Simulation summary

cubic BAs (space group F$\bar{4}$3m), vacant B lattice site, in the q = -3 charge state
functional: PBEsol (partly with r2SCAN force constants) + T-matrix
remark: not checked against measurements; from a small supercell, whose images affect the defect strongly; a lower structure may have been missed; this charge state may not be the stable one
lowest resonant phonon-scattering frequency (sharp or broad, from the scattering phase shifts): 4.9 THz

cubic C (space group Fd$\bar{3}$m), N$_\text{i}$, in the q = -1 charge state
functional: HSE06 (partly with r2SCAN force constants) + T-matrix
remark: not checked against measurements; from a small supercell, whose images affect the defect strongly
lowest resonant phonon-scattering frequency (sharp or broad, from the scattering phase shifts): 9.9 THz

bixbyite In2O3 (space group Ia-3), Sc on In's site, C2-symmetric In site, charge +2
functional: r2SCAN + T-matrix
remark: not checked against measurements; the defect's scattering is probably a little low; a charged defect's resonance can depend on the cell's size
lowest resonant phonon-scattering frequency (sharp or broad, from the scattering phase shifts): 4.5 THz

sapphire (Al$_{2}$O$_{3}$), Ta$_\text{Al}$, charge state 0, 2 unpaired spins
functional: HSE06 (partly with r2SCAN force constants) + T-matrix
remark: not checked against measurements; leaves out scattering by the defect's spin or reorientation; the force constants are rough
lowest resonant phonon-scattering frequency (sharp or broad, from the scattering phase shifts): 3.7 THz

MgO, Sb$_\text{Mg}$, in the q = -1 charge state
functional: r2SCAN + T-matrix
remark: not checked against measurements; the defect's scattering is probably a little low; a charged defect's resonance can depend on the cell's size
lowest resonant phonon-scattering frequency (sharp or broad, from the scattering phase shifts): 2.1 THz

α-Ga$_{2}$O$_{3}$, H$_\text{O}$, in the q = +1 charge state
functional: HSE06 (partly with r2SCAN force constants) + T-matrix
remark: not checked against measurements; the defect's scattering is probably a little low; a charged defect's resonance can depend on the cell's size
lowest resonant phonon-scattering frequency (sharp or broad, from the scattering phase shifts): 3.3 THz

4H-SiC, O$_\text{C}$, 4H, hexagonal C site, charge state +1, 1 unpaired electron
functional: r2SCAN + T-matrix
remark: not checked against measurements; the defect's scattering is probably a little low; a charged defect's resonance can depend on the cell's size; leaves out scattering by the defect's spin or reorientation
lowest resonant phonon-scattering frequency (sharp or broad, from the scattering phase shifts): 6.2 THz

AlN, Ni$_\text{i}$, defect charge +1, spin magnetic moment 1 μ$_{B}$
functional: PBEsol (partly with r2SCAN force constants) + T-matrix
remark: not checked against measurements; the defect's scattering is probably a little low; a charged defect's resonance can depend on the cell's size; leaves out scattering by the defect's spin or reorientation; sensitive to a small gap between the defect's levels
lowest resonant phonon-scattering frequency (sharp or broad, from the scattering phase shifts): 2.3 THz

rhombohedral ZnInGaO$_{4}$ (space group R3m), Ta$_\text{In}$, ordered cell, defect charge +2
functional: r2SCAN + T-matrix
remark: not checked against measurements; the defect's scattering is probably a little low; a charged defect's resonance can depend on the cell's size; the real, disordered material conducts heat much less well
lowest resonant phonon-scattering frequency (sharp or broad, from the scattering phase shifts): 1.9 THz

Si, Mo$_\text{Si}$, charge state 0, 2 unpaired spins
functional: PBEsol (partly with r2SCAN force constants) + T-matrix
remark: not checked against measurements; leaves out scattering by the defect's spin or reorientation; from a small supercell, whose images affect the defect strongly
lowest resonant phonon-scattering frequency (sharp or broad, from the scattering phase shifts): 2.1 THz

ZnO, N$_\text{i}$, charge state +1, 2 unpaired electrons
functional: r2SCAN + T-matrix
remark: not checked against measurements; the defect's scattering is probably a little low; a charged defect's resonance can depend on the cell's size; leaves out scattering by the defect's spin or reorientation; rough, as an atom is too loosely held to be harmonic
lowest resonant phonon-scattering frequency (sharp or broad, from the scattering phase shifts): 2.6 THz

B3 AlP, As$_\text{Al}$, uncharged
functional: PBEsol (partly with r2SCAN force constants) + T-matrix
remark: not checked against measurements; from a small supercell, whose images affect the defect strongly
lowest resonant phonon-scattering frequency (sharp or broad, from the scattering phase shifts): 2.5 THz

BN (space group F-43m), interstitial Mo, neutral
functional: HSE06 (partly with r2SCAN force constants) + T-matrix
remark: not checked against measurements; from a small supercell, whose images affect the defect strongly
lowest resonant phonon-scattering frequency (sharp or broad, from the scattering phase shifts): 5.1 THz

beta-Si3N4 (space group P63/m), Zn on Si's site, neutral, 2 unpaired electrons
functional: PBEsol (partly with r2SCAN force constants) + T-matrix
remark: not checked against measurements; leaves out scattering by the defect's spin or reorientation; this method makes the pure crystal's conductivity far too high; the force constants are rough; sensitive to a small gap between the defect's levels
lowest resonant phonon-scattering frequency (sharp or broad, from the scattering phase shifts): 4.0 THz

GaN, Gd$_\text{Ga}$, uncharged
functional: HSE06 (partly with r2SCAN force constants) + T-matrix
remark: not checked against measurements; from a small supercell, whose images affect the defect strongly
lowest resonant phonon-scattering frequency (sharp or broad, from the scattering phase shifts): 2.6 THz

ZnSe, H$_\text{Se}$, defect charge +1, H relaxes away from the ideal site
functional: HSE06 (partly with r2SCAN force constants) + T-matrix
remark: not checked against measurements; the defect's scattering is probably a little low; a charged defect's resonance can depend on the cell's size
lowest resonant phonon-scattering frequency (sharp or broad, from the scattering phase shifts): 2.3 THz

GaAs, Al$_\text{i}$, in the q = +3 charge state
functional: r2SCAN + T-matrix
remark: not checked against measurements; the defect's scattering is probably a little low; a charged defect's resonance can depend on the cell's size
lowest resonant phonon-scattering frequency (sharp or broad, from the scattering phase shifts): 4.2 THz

cassiterite (SnO$_{2}$), Pt$_\text{Sn}$, uncharged
functional: HSE06 (partly with r2SCAN force constants) + T-matrix
remark: not checked against measurements
lowest resonant phonon-scattering frequency (sharp or broad, from the scattering phase shifts): 4.2 THz

zinc-blende Ge$_{0.5}$Si$_{0.5}$, Be$_\text{Ge}$, ordered cell, defect charge -2
functional: PBEsol (partly with r2SCAN force constants) + T-matrix
remark: not checked against measurements; from a small supercell, whose images affect the defect strongly; the real, disordered material conducts heat much less well
lowest resonant phonon-scattering frequency (sharp or broad, from the scattering phase shifts): 4.3 THz

InP, I$_\text{P}$, in the q = +2 charge state
functional: HSE06 (partly with r2SCAN force constants) + T-matrix
remark: not checked against measurements; the defect's scattering is probably a little low; a charged defect's resonance can depend on the cell's size
lowest resonant phonon-scattering frequency (sharp or broad, from the scattering phase shifts): 3.1 THz

Ge, Pb$_\text{Ge}$, uncharged
functional: PBEsol (partly with r2SCAN force constants) + T-matrix
remark: not checked against measurements; the host's gap nearly or wholly closes in this functional
lowest resonant phonon-scattering frequency (sharp or broad, from the scattering phase shifts): 1.4 THz